{"compound": "dissociation of adsorbed SiH2F into SiHF* and H* on Si-terminated NbSi2(10-12)", "method": "RPBE//rev-vdW-DF2", "remark": "further bonds break past the saddle", "activation barrier from the adsorbed reactant [eV]": 0.12}
{"compound": "reaction RuO4* → RuO3* + O* on Al-terminated RuAl(100) precovered with 6.5 CH3 per nm²", "system": "slab area 1.07 × 10⁻¹⁴ cm² per cell", "method": "optB88-vdW//rev-vdW-DF2", "remark": "the same calculation in rev-vdW-DF2 missed its lab check on clean surfaces' barriers; the surface itself rearranges; the layer rearranges into a higher form than its reference, and a lower one may exist; the barrier may be too high, as the path starts above the reactants' lowest state; the saddle has no imaginary mode on a rigid slab", "activation barrier from the adsorbed reactant [eV]": 1.08}
{"compound": "bond cleavage in Ti(CH2)(CH3)* to yield Ti(CH3)* and CH2* on the Si-terminated TiSi(210) slab (bulk cell with b < c < a)", "method": "r2SCAN+rVV10//rev-vdW-DF2", "remark": "the same calculation in rev-vdW-DF2 missed its lab check", "activation barrier from the adsorbed reactant [eV]": 0.83}
{"compound": "BHOC(CH3)(CHC(CH3)(O))* → acac* + BH* on Rh(211)", "system": "acac: acetylacetonate", "method": "optB88-vdW//rev-vdW-DF2", "remark": "the same calculation in rev-vdW-DF2 missed its lab check; a bond is so stretched that an adsorbate may be little more than its pieces; further bonds break past the saddle", "activation barrier from the adsorbed reactant [eV]": 0.56}
{"compound": "RhF3(ads) → RhF2(ads) + F(ads) on RhAl(110) with mixed Al/Rh termination", "method": "optB88-vdW//rev-vdW-DF2", "remark": "the same calculation in rev-vdW-DF2 missed its lab check", "activation barrier from the adsorbed reactant [eV]": 0.45}
{"compound": "the reaction Al(N(CH3)2)I* → AlI* + N(CH3)2* on Al-terminated γ-TiAl(110)", "method": "optB88-vdW//rev-vdW-DF2", "remark": "the same calculation in rev-vdW-DF2 missed its lab check", "activation barrier from the adsorbed reactant [eV]": 0.93}
{"compound": "reaction Ru(CO)* → Ru* + CO* on Ru/Si-terminated CsCl-type RuSi(110)", "method": "RPBE//rev-vdW-DF2", "activation barrier from the adsorbed reactant [eV]": 0.70}
{"compound": "O2_ads → 2 O_ads on Ru(0001) (preadsorbed Cp, 1.9 nm⁻²)", "system": "slab area 1.59 × 10⁻¹⁴ cm² per cell", "method": "optB88-vdW//rev-vdW-DF2", "remark": "the same calculation in rev-vdW-DF2 missed its lab check on clean surfaces' barriers; an adsorbed state may be short-lived; the saddle is mainly another motion than the bond's breaking", "activation barrier from the adsorbed reactant [eV]": 0.19}
{"compound": "BN* → B* + N* on Si-terminated CoSi2(111)", "method": "RPBE//rev-vdW-DF2", "remark": "the saddle has no imaginary mode on a rigid slab", "activation barrier from the adsorbed reactant [eV]": 1.73}
{"compound": "reaction Ni(tmeda)Cl2* → Ni(tmeda)Cl* + Cl* on Al/Ni-terminated NiAl(110)", "system": "tmeda: tetramethylethylenediamine", "method": "r2SCAN+rVV10//rev-vdW-DF2", "remark": "the same calculation in rev-vdW-DF2 missed its lab check; may be bound too weakly, as this method favours another spin; further bonds break past the saddle", "activation barrier from the adsorbed reactant [eV]": 0.26, "energy of the transition state relative to the gas-phase reactant [eV]": -1.18}
{"compound": "cyclo[CH2CH2CHCHCH]* dissociation to CpH* and H* over Al/Sc-terminated Al3Sc(111)", "method": "optB88-vdW//rev-vdW-DF2", "remark": "the same calculation in rev-vdW-DF2 missed its lab check", "activation barrier from the adsorbed reactant [eV]": 0.45}
{"compound": "reaction cyclo[CCHCHCHCH]* → cyclo[CCCHCHCH]* + H* on Ni/Si-terminated NiSi(111) precovered with 13.0 Si per nm²", "system": "slab area 1.16 × 10⁻¹⁴ cm² per cell", "method": "RPBE//rev-vdW-DF2", "activation barrier from the adsorbed reactant [eV]": 1.21, "reverse activation barrier from the separately adsorbed products [eV]": 1.62, "energy of the transition state less that on the clean surface, both relative to the gas [eV]": 0.65}
{"compound": "reaction C6H6* → cyclo[CCHCHCHCHCH]* + H* on Mo/N-terminated β-Mo2N(001)", "method": "optB88-vdW//rev-vdW-DF2", "remark": "the same calculation in rev-vdW-DF2 missed its lab check", "activation barrier from the adsorbed reactant [eV]": 1.22, "energy of the transition state relative to the gas-phase reactant [eV]": -1.27}
{"compound": "splitting of Al(CH3)2Br* into co-products Al(CH3)Br* and CH3* on the (111) face of molybdenum", "method": "r2SCAN+rVV10//rev-vdW-DF2", "remark": "the same calculation in rev-vdW-DF2 missed its lab check", "activation barrier from the adsorbed reactant [eV]": 0.50, "energy of the transition state relative to the gas-phase reactant [eV]": -3.36}
{"compound": "CH_ad → C_ad + H_ad on N/Ti-terminated TiN(100)", "method": "optB88-vdW//rev-vdW-DF2", "remark": "the same calculation in rev-vdW-DF2 missed its lab check", "activation barrier from the adsorbed reactant [eV]": 1.42}
{"compound": "decomposition of surface-bound CN into carbon and N adatoms on Ir(211)", "method": "r2SCAN+rVV10//rev-vdW-DF2", "remark": "the same calculation in rev-vdW-DF2 missed its lab check", "activation barrier from the adsorbed reactant [eV]": 1.20}
{"compound": "SiBr2I2(a) → SiBr2I(a) + I(a) on the Si-terminated (112) face of the tetragonal polymorph of MoSi2", "method": "RPBE//rev-vdW-DF2", "remark": "an adsorbate has partly split", "activation barrier from the adsorbed reactant [eV]": 0.24}
{"compound": "dissociation of adsorbed SiCl into adsorbed Cl and Si on the Co/Si-terminated CoSi(100) surface", "method": "rev-vdW-DF2", "remark": "this method missed its lab check", "activation barrier from the adsorbed reactant [eV]": 0.09}
{"compound": "dissociation step CCN(ad) → CN(ad) + C(ad) on δ-Ni2Si(100) with nickel termination (unit cell with b < a < c)", "method": "RPBE//rev-vdW-DF2", "activation barrier from the adsorbed reactant [eV]": 1.14}
{"compound": "splitting of CH3C(O)NC* into co-products CH3CO* and CN* on the (111) face of copper", "method": "r2SCAN+rVV10//rev-vdW-DF2", "remark": "the same calculation in rev-vdW-DF2 missed its lab check", "activation barrier from the adsorbed reactant [eV]": 1.16}
{"compound": "the reaction CH3C(CH2)CH3* → CH3CCH3* + CH2* on Si-terminated tetragonal WSi2(112)", "method": "optB88-vdW//rev-vdW-DF2", "remark": "the same calculation in rev-vdW-DF2 missed its lab check", "activation barrier from the adsorbed reactant [eV]": 1.58, "energy of the transition state relative to the gas-phase reactant [eV]": 0.32}
{"compound": "cyclo[CCHCHCHCH](ads) → cyclo[CCCHCHCH](ads) + H(ads) over Al-terminated Al3Ti (110)", "method": "rev-vdW-DF2", "remark": "this method missed its lab check", "activation barrier from the adsorbed reactant [eV]": 0.92}
{"compound": "dissociation of adsorbed SiClF3 into SiClF2* and F* on Si-terminated TaSi2(10-12)", "method": "r2SCAN+rVV10//rev-vdW-DF2", "remark": "the same calculation in rev-vdW-DF2 missed its lab check; the saddle is mainly another motion than the bond's breaking", "activation barrier from the adsorbed reactant [eV]": 0.66, "energy of the transition state relative to the gas-phase reactant [eV]": 0.35}
{"compound": "dissociation of adsorbed CHNH into CNH* and H* on Si-terminated NiSi2(111)", "method": "optB88-vdW//rev-vdW-DF2", "remark": "the same calculation in rev-vdW-DF2 missed its lab check", "activation barrier from the adsorbed reactant [eV]": 1.10}
{"compound": "the reaction PF2* → PF* + F* on Si-terminated Mo3Si(110)", "method": "rev-vdW-DF2", "remark": "this method missed its lab check", "activation barrier from the adsorbed reactant [eV]": 0.30}
{"compound": "decomposition of adsorbed Ta(NH)Cl2 to adsorbed Ta(NH)Cl and adsorbed Cl on the nitrogen-terminated (10-11) face of ε-TaN", "method": "RPBE//rev-vdW-DF2", "remark": "the barrier may be far too high, as the path may not begin at the reactant's lowest pose", "activation barrier from the adsorbed reactant [eV]": 0.71}
{"compound": "reaction CH2NH* → CH2* + NH* on Si/Ti-terminated C54-TiSi2(131) (axes a < b < c)", "method": "r2SCAN+rVV10//rev-vdW-DF2", "remark": "the same calculation in rev-vdW-DF2 missed its lab check", "activation barrier from the adsorbed reactant [eV]": 1.21, "energy of the transition state relative to the gas-phase reactant [eV]": -1.23}
{"compound": "the reaction Al(acac)(CH3)2* → Al(acac)(CH3)* + CH3* on Al/Co-terminated CoAl(110)", "system": "acac: acetylacetonate", "method": "r2SCAN+rVV10//rev-vdW-DF2", "remark": "the same calculation in rev-vdW-DF2 missed its lab check; the program warned about an electronic state; the slab's lower magnetic state isn't used", "activation barrier from the adsorbed reactant [eV]": 0.35, "energy of the transition state relative to the gas-phase reactant [eV]": -2.08}
{"compound": "reaction Cu(hfac)2* → Cu(CF3C(O)CC(CF3)O)(hfac)* + H* on Al-terminated θ-CuAl2(001) precovered with 21.9 Cu per nm²", "system": "1.83 nm² cell, hfac: hexafluoroacetylacetonate", "method": "optB88-vdW//rev-vdW-DF2", "remark": "the same calculation in rev-vdW-DF2 missed its lab check on clean surfaces' barriers; the surface itself rearranges; the layer rearranges into a lower form than its reference; it may split as it lands; counts from the reactant's rearranged layer; the layer is metastable", "activation barrier from the adsorbed reactant [eV]": 1.49}
{"compound": "reaction cyclo[CH(Si)CHCHCHCH]* → (Cp)* + Si* on Si-terminated ZrSi2(021) (axes c < a < b)", "method": "r2SCAN+rVV10//rev-vdW-DF2", "remark": "the same calculation in rev-vdW-DF2 missed its lab check; the saddle has no imaginary mode on a rigid slab", "activation barrier from the adsorbed reactant [eV]": 0.34}